First-principles data

formula; symmetry; case; measured; functional; result
AlCZr₂; R3m, no. 160; fixed Ti₂AlC cell; -; optB88-vdW; "DOS within ~0.2 eV of E_F 0.681 states/eV per atom; average Fermi velocity 3.112 10⁵ m/s"
Nb₂S; P4/nmm, no. 129; +2% [110] uniaxial strain; -; LDA; "DOS within ~0.2 eV of E_F 0.656 states/eV per atom; energy relative to the unstrained structure 5.176 meV/atom; tension-positive uniaxial stress 5.078 GPa"
AlHf₂Nb; P4/mmm, no. 123; -; -; GGA-PBEsol; "DOS within ~0.2 eV of E_F 1.183 states/eV per atom; average Fermi velocity 2.743 10⁵ m/s; G_VRH 49.26 GPa; aggregate Young's modulus Y (VRH) 131.2 GPa; C11 172.2 GPa; C12 104.5 GPa"
MoNbP₃V; R3, no. 146; biaxial ε_∥ = +1.6%, (0001) plane; -; HSE; "DOS within ~0.2 eV of E_F 0.389 states/eV per atom; energy relative to the unstrained structure 6.481 meV/atom; ⟨σ_∥⟩ (tension positive) 4.554 GPa"
TaNb2Mo3; P4/mmm; on the lattice of TaW2Mo3; -; WC; DOS within ~0.2 eV of E_F 0.566 states/eV per atom
cubic zirconium nitride; -; biaxial ε_∥ = -0.8%, (111) plane; -; GGA-PBEsol; "DOS within ~0.2 eV of E_F 0.321 states/eV per atom; average Fermi velocity 10.35 10⁵ m/s; energy relative to the unstrained structure 1.899 meV/atom; ⟨σ_∥⟩ (tension positive) -3.432 GPa"
SbTiZn₂; I4̄m2, no. 119; fixed ZrZn₂Sb cell; -; GGA-PBEsol; "DOS within ~0.2 eV of E_F 0.523 states/eV per atom; average Fermi velocity 3.746 10⁵ m/s; Drude plasma energy ħω_p averaged over directions 3.598 eV; ħω_p,ab 3.890 eV; intraband plasma energy for polarisation parallel to the c axis 2.928 eV; (ρλ)_avg over directions 16.78 10⁻¹⁶ Ω m²"
LaAl2Si2; P-3m1; -; -; r2SCAN+D3(BJ); DOS within ~0.2 eV of E_F 0.358 states/eV per atom
C₃SiTa₄; Pmm2, no. 25; -; -; rev-vdW-DF2; DOS within ~0.2 eV of E_F 0.324 states/eV per atom
rock-salt titanium nitride; Fm3̄m, no. 225; under biaxial strain of +1.5% in the (001) plane, other dimensions fixed; unstrained TiN (Fm-3m): plasma energy 7 eV; GGA-PBEsol; "DOS within ~0.2 eV of E_F 0.417 states/eV per atom; average Fermi velocity 7.094 10⁵ m/s; Drude plasma energy ħω_p averaged over directions 7.713 eV; ħω_p,ab 7.661 eV; intraband plasma energy for polarisation parallel to the c axis 7.816 eV; (ρλ)_avg over directions 6.079 10⁻¹⁶ Ω m²"
ordered PtTa₀.₇₅Nb₀.₂₅; I4/mmm, no. 139; -; -; r2SCAN+D3(BJ); DOS within ~0.2 eV of E_F 0.511 states/eV per atom
Al₂As₂InN; Cm, no. 8; at p = 8 GPa; -; r2SCAN+SOC; DOS within ~0.2 eV of E_F 0.046 states/eV per atom
Cu₂PtTi; I4/mmm, no. 139; -; -; LDA; "DOS within ~0.2 eV of E_F 0.673 states/eV per atom; average Fermi velocity 3.121 10⁵ m/s"
Ag₂InSb₂Sn; R3m, no. 160; under uniaxial strain of -2.25% in the [0001] direction, other dimensions fixed; -; AM05; DOS within ~0.2 eV of E_F 0.383 states/eV per atom
In3GaPSb3; R3m; at 1.5 GPa; -; r2SCAN+D4; DOS within ~0.2 eV of E_F 0.028 states/eV per atom
Ag₃Sr₂; Immm, no. 71; -; -; GGA-PBEsol; "DOS within ~0.2 eV of E_F 0.498 states/eV per atom; G_VRH 15.65 GPa; aggregate Young's modulus Y (VRH) 42.05 GPa; Drude plasma energy ħω_p averaged over directions 3.997 eV; (ρλ)_avg over directions 19.45 10⁻¹⁶ Ω m²; isotropic Poisson ratio (VRH) 0.344"
Al₃Zn; P6̄m2, no. 187; -; -; HSE; "DOS within ~0.2 eV of E_F 0.320 states/eV per atom; average Fermi velocity 10.72 10⁵ m/s; G_VRH 17.42 GPa; aggregate Young's modulus Y (VRH) 48.49 GPa; C11 110.9 GPa; C12 52.61 GPa"
CuAl3; C2/m; -; -; GGA-PBEsol; "DOS within ~0.2 eV of E_F 0.349 states/eV per atom; average Fermi velocity 11.00 10⁵ m/s; Drude plasma energy ħω_p averaged over directions 9.620 eV; (ρλ)_avg over directions 6.757 10⁻¹⁶ Ω m²"
AlBNbTi₂; P4/mmm, no. 123; fixed HfTi₂AlB cell; -; HSEsol; DOS within ~0.2 eV of E_F 0.466 states/eV per atom
S₃TaTeZr; P3m1, no. 156; -; -; LDA; DOS within ~0.2 eV of E_F 0.568 states/eV per atom
TiZn₃; P6₃/mmc, no. 194; -; -; BLYP; DOS within ~0.2 eV of E_F 0.514 states/eV per atom
RuPtP; F-43m; -; -; r2SCAN+SOC; "DOS within ~0.2 eV of E_F 0.334 states/eV per atom; average Fermi velocity 8.559 10⁵ m/s"
V4FeW3; Im-3m; +3.6% shear strain between [110] and [001]; -; GGA-PBEsol; "DOS within ~0.2 eV of E_F 0.541 states/eV per atom; energy relative to the unstrained structure 4.457 meV/atom; tangential stress 3.145 GPa"
CuRu₂Ta; Fm3̄m, no. 225; -; -; LDA; "DOS within ~0.2 eV of E_F 1.181 states/eV per atom; average Fermi velocity 3.165 10⁵ m/s"
BaNi3Ag2; P6/mmm; on the lattice of BaPt3Ag2; -; vdW-DF2; "DOS within ~0.2 eV of E_F 1.385 states/eV per atom; electron spin polarization in an energy window around E_F -67.32 %; maximum site-projected spin moment 0.321 Bohr magnetons"
Ca3RhC4; C2/m; -; -; HSEsol; DOS within ~0.2 eV of E_F 0.153 states/eV per atom
ZrNbAl4; F-43m; +0.5% biaxial strain in the (001) plane; -; LDA; DOS within ~0.2 eV of E_F 0.392 states/eV per atom
NiRu₂; P3̄m1, no. 164; fixed NiCu₂ cell; -; r²SCAN; "DOS within ~0.2 eV of E_F 1.198 states/eV per atom; average Fermi velocity 4.150 10⁵ m/s; Drude plasma energy ħω_p averaged over directions 8.682 eV; ħω_p,ab 9.267 eV; intraband plasma energy for polarisation parallel to the c axis 7.375 eV; (ρλ)_avg over directions 3.854 10⁻¹⁶ Ω m²"
TaV; Cmmm, no. 65; -; -; HSE; "DOS within ~0.2 eV of E_F 1.321 states/eV per atom; average Fermi velocity 4.684 10⁵ m/s"
AuBa₂Cu₂; R3̄m, no. 166; fixed Ba₂RhCu₂ cell; -; r2SCAN+SOC; DOS within ~0.2 eV of E_F 0.682 states/eV per atom
In₅N₃P₂; R3m, no. 160; -; -; HISS; DOS within ~0.2 eV of E_F 0.046 states/eV per atom
LaNiCuZn; R3m; on the lattice of YNiCuZn; -; HSE; "DOS within ~0.2 eV of E_F 0.484 states/eV per atom; average Fermi velocity 5.330 10⁵ m/s"